Calculated properties

According to r2SCAN+rVV10, a substrate-free alpha-Al₂O₃ film (R-3c corundum) with (01-12) orientation and 8 layers of cations ((hkl) relative to a 4.8 Å × 4.8 Å × 13.0 Å cell, 2 × 2 in-plane supercell, adsorbate-free, 1 La on Al sites per 97 Å² cell, dopants in the slab's central layers) (remark: not checked against measurements) has a mean effective coordination number of La of 5.3, a mean bond length of La of 2.245 Å, a mean Bader charge of La of 2.05 e and a mean change in the bond vectors far from the dopants of 0.03 Å.
At the r2SCAN+rVV10 level, a free-standing (-111) slab of monoclinic (P21/c) ZrO₂ with 6 cation layers (clean surface, co-doped with 1 La for Zr and 1 F for O per 44 Å² cell, placed in the outermost cation layer) (remark: not checked against measurements) shows a mean effective coordination number of La of 5.9, a mean bond length of La of 2.395 Å, a mean Bader charge of La of 2.17 e, a mean number of cations bound to F of 2, a mean bond length of F of 2.190 Å and a mean Bader charge of F of -0.79 e.
According to r2SCAN+rVV10, a free-standing (-111) slab of monoclinic (P21/c) HfO₂ with 6 cation layers (with 2 H2O taken up on each face, doped with 1 La for Hf and 1 interstitial H per 44 Å² cell, dopants in the middle layers) (remark: not checked against measurements) has a mean effective coordination number of La of 6.6, a mean bond length of La of 2.357 Å, a mean Bader charge of La of 2.14 e, a shortest distance from La to H of 3.81 Å and a mean change in the bond vectors far from the dopants of 0.04 Å.